[r²SCAN+rVV10] CuAlSe2(110)/LaCrO3(100) junction: work of separation per unit area = 1.54 J/m^2, shortest nearest-neighbor distance across the interface = 1.77 Å, potential step due to the interface dipole = 1.31 eV